compound; symmetry; case; method; remark; result
Ga7AlAs8; F-43m; Nb on Al's site, an ordered alloy, with the pure elements as reservoirs; r2SCAN with HSE06 band edges; not checked against measurements; "defect formation energy at mid-gap 2.02 eV; equilibrium charge state for a mid-gap Fermi level 0.00 e"
amorphous In-Ga-Zn oxide (In:Ga:Zn = 3:1:1); -; O atom (bonded to 4 In at 2.05 to 2.22 Å), defect-free, quenched sample 7; LAK on r2SCAN geometries; "such values missed their lab check; a learned potential made the glass"; ¹⁷O NMR quadrupolar coupling parameter C_Q -2.25 MHz
GaF₃(011̄2) carrying one additional GaF₃ formula unit; -; reaction Ga* + 3 F* + PMe3(g) → GaF3(PMe3)(g) at the added Ga atom (originally bonded to 6 F), periodic surface cell, 2.01 nm² in area; r2SCAN+rVV10; not checked against measurements; ΔE_overall per atom removed 1.15 eV
low-density amorphous structure of InGaZnO₄ at 4.75 grams per cubic centimetre; -; "Zn atom (neighbours O at 1.88, 1.89 and 1.92 Å; nearest metal Ga at 3.04 Å; 2.85 Å from the defect) at an O vacancy (charge +2; the missing O was bonded to 1 In and 3 Zn; nearest metals Zn at 2.0 Å, Zn at 2.5 Å, In at 2.5 Å, Zn at 2.9 Å and Zn at 3.2 Å)"; LAK on r2SCAN geometries; "such values missed their lab check; a learned potential made the glass"; "⁶⁷Zn C_Q 54.7 MHz; quadrupolar asymmetry parameter ηQ 0.18"
amorphous ternary oxide containing gallium and zinc in a mole ratio of 1 to 2; -; O atom (bonded to 1 Ga and 2 Zn at 1.85 to 1.94 Å), quenched structure 5, no defects; r2SCAN with semicore states; "such values missed their lab check; a learned potential made the glass"; ¹⁷O NMR quadrupolar coupling parameter C_Q 4.11 MHz
surface reaction CH₂NH_ads → CH₂_ads + NH_ads at the Al/Ru-terminated (110) surface of RuAl; -; -; harmonic transition-state theory on r2SCAN+rVV10//rev-vdW-DF2; "the same calculation in rev-vdW-DF2 missed its lab check on barriers; the slab's lower magnetic state isn't used"; "lg(k_fwd/s⁻¹) at 200 °C 1.3; lg(k_fwd/s⁻¹) at 300 °C 3.5; lg(k_fwd/s⁻¹) at 400 °C 5.0; log10 kb (s⁻¹ per site, unit coverages) at 300 °C -2.1; log10 of the reactive sticking probability at 300 °C 0.0"
reaction WBr5(g) + 15/17 (CH3)3CNH2(g) → W(s) + 20/17 CH3CCH(g) + 0.4412 N2(g) + 5 HBr(g); -; -; CCSD(T) with measured sublimation enthalpies; -; ΔHr at 298 K 3.63 eV
oxidative addition reaction NiCl₂ + H₂S → NiH(SH)Cl₂ in the gas phase; -; -; PW6B95-D3(BJ)//ωB97X-D3(BJ); "the same calculation in ωB97M-V missed its lab check on transition metals' reaction enthalpies; spin-contaminated; a species has a lower, rearranged form"; ΔH of reaction at 298 K 172.4 kJ/mol